Computed values

Experimentally, LuAlO3 (perovskite, Pnma) has a density of 8.3 g/cm³ (single crystal, Ce-activated). According to DFT-PBEsol, LuAlO₃ (space group R3̄c, No. 167) has a density ρ of 8.404 g/cm³, an average nearest-neighbor distance of 1.944 Å, a length of lattice vector a of 5.231 Å, a unit-cell edge length c of 12.50 Å and a mean distance between the lutetium site and the 3 closest atoms of 2.179 Å.

At the DFT-PBE level, Sc4Ga3PN8 (space group Pm) shows a density ρ of 4.328 g/cm³, an average nearest-neighbor distance of 1.941 Å, a length of lattice vector a of 5.907 Å, a b-axis length of 3.393 Å, a unit-cell edge length c of 10.19 Å and an angle between the a and c axes of the conventional cell of 90.59 deg.

According to DFT-PBEsol, Pd₄GeSi (space group P6̄m2, No. 187) has a density ρ of 10.23 g/cm³, an average nearest-neighbor distance of 2.535 Å, a length of lattice vector a of 4.209 Å, a unit-cell edge length c of 5.568 Å and a d_avg (Pd site to first-shell neighbours) of 2.753 Å.

According to DFT (r2SCAN), Cu2HgCl4 (space group I-42m) has a density ρ of 4.650 g/cm³, an average nearest-neighbor distance of 2.346 Å, a length of lattice vector a of 5.279 Å and a mean distance between the chlorine site and the 3 closest atoms of 2.396 Å.

Measurements on MoN (hexagonal) find a density of 9.2 g/cm³ (298 K). At the DFT-PBE level, δ2-MoN shows a density ρ of 8.997 g/cm³, an average nearest-neighbor distance of 2.175 Å, a length of lattice vector a of 2.918 Å, a unit-cell edge length c of 5.503 Å and a mean distance between the molybdenum site and the 6 closest atoms of 2.175 Å.

At the DFT-PBEsol level, Sn₃Si (space group P4̄m2, No. 115) shows a density ρ of 5.195 g/cm³, an average nearest-neighbor distance of 2.676 Å, a length of lattice vector a of 4.419 Å, a unit-cell edge length c of 6.288 Å and a mean distance between the tin site and the 4 closest atoms of 2.740 Å.

At the DFT-PBE level, cubic double perovskite Ba₂CaMoO₆ (biaxial ε∥ = +1.5%, (001) plane) shows a density ρ of 5.445 g/cm³, an average nearest-neighbor distance of 2.186 Å, a d_min(Ba–first shell) of 3.007 Å, a first-shell Ba bond distance (max.) of 3.039 Å and a relative change in the (001) interplanar spacing of -0.771 %.

At the DFT-PBEsol level, Ba₂PbSb₂ (space group Cmc2₁, No. 36) shows a density ρ of 6.298 g/cm³, an average nearest-neighbor distance of 3.185 Å, a length of lattice vector a of 4.758 Å, a b-axis length of 21.58 Å, a unit-cell edge length c of 7.451 Å and a d_avg (Sb site to first-shell neighbours) of 3.013 Å.

According to DFT-PBEsol, ZrSi2O6 (space group C2) has a density ρ of 2.889 g/cm³, an average nearest-neighbor distance of 1.658 Å, a length of lattice vector a of 9.897 Å, a b-axis length of 4.886 Å, a unit-cell edge length c of 5.791 Å and an angle between the a and c axes of the conventional cell of 92.22 deg.

According to DFT-PBE, HfWV₂Si₄ (space group Pm, No. 6) has a density ρ of 8.202 g/cm³, an average nearest-neighbor distance of 2.510 Å, a length of lattice vector a of 4.876 Å, a b-axis length of 3.916 Å, a unit-cell edge length c of 6.116 Å and an angle between the a and c axes of the conventional cell of 91.90 deg.

According to DFT-PBE, PtPd₃CuAl₃ (space group P4mm, No. 99) has a density ρ of 9.533 g/cm³, an average nearest-neighbor distance of 2.621 Å, a length of lattice vector a of 3.134 Å, a unit-cell edge length c of 11.68 Å and a mean distance between the palladium site and the 14 closest atoms of 2.834 Å.

At the DFT-PBE level, Sn₄O₅ (space group I4/m, No. 87) shows a density ρ of 6.138 g/cm³, an average nearest-neighbor distance of 2.221 Å, a length of lattice vector a of 8.063 Å, a unit-cell edge length c of 4.618 Å and a mean distance between the tin site and the 6 closest atoms of 2.453 Å.

According to DFT (r2SCAN), GeSi₃ (space group P2/m, No. 10) has a density ρ of 3.147 g/cm³, an average nearest-neighbor distance of 2.364 Å, a length of lattice vector a of 5.491 Å, a b-axis length of 3.884 Å, a unit-cell edge length c of 7.764 Å and an angle between the a and c axes of the conventional cell of 90.02 deg.

At the DFT-PBEsol level, SnSrHf2O6 (space group P4/mmm) shows a density ρ of 7.986 g/cm³, an average nearest-neighbor distance of 2.214 Å, a length of lattice vector a of 5.786 Å, a unit-cell edge length c of 4.095 Å and a mean distance between the tin site and the 12 closest atoms of 2.907 Å.

At the DFT (r2SCAN) level, ScInGa₂Se₆ (space group P3̄m1, No. 164) shows a density ρ of 5.165 g/cm³, an average nearest-neighbor distance of 2.568 Å, a length of lattice vector a of 3.948 Å, a unit-cell edge length c of 18.41 Å and a d_avg (Se site to first-shell neighbours) of 2.715 Å.

According to DFT-PBE, LaYAl2O6 (space group P-3m1) has a density ρ of 4.876 g/cm³, an average nearest-neighbor distance of 1.959 Å, a length of lattice vector a of 3.608 Å, a unit-cell edge length c of 11.41 Å and a mean distance between the yttrium site and the 6 closest atoms of 2.297 Å.